When Nb4GaO8 (#216) is calculated with PBEsol, the computed bandgap is 0.00 eV.
We ran PBEsol on CaTiSeO6 (#162) and found that its net spin moment is 0.06 Bohr magnetons per atom.
Experimentally, KrF2 (solid) at ambient pressure has a density of 3.24 g/cm³ (tetragonal, calculated from lattice constants, X-ray). When KrF2 (#225) (under an applied pressure of 4 GPa) is calculated with r2SCAN+D3(BJ), the theoretical density is 4.082 g/cc, the average nearest-neighbor distance ⟨dNN⟩ is 2.525 Å and the shortest distance between krypton and a neighbouring atom is 2.525 Å.
We ran HSE06 on BiNiO3 (#74) and found that its net spin moment is 0.20 Bohr magnetons per atom.